Simulation summary

r2SCAN+rVV10 predicts that a Pbcn Hf0.5Zr0.5O2 (011) slab in vacuum (8 cation layers) (indexed on a 4.9 × 5.7 × 5.2 Å cell, Hf and Zr in alternate planes, with 3 H2O taken up on each face per 38 Å² cell) (remark: not checked against measurements; sensitive to the arrangement of H) has a mean cation q_Bader (cation layer 7 from the higher-E_vac face) of 2.67 e and a mean cation q_Bader (cation layer 8 from the higher-E_vac face) of 2.69 e.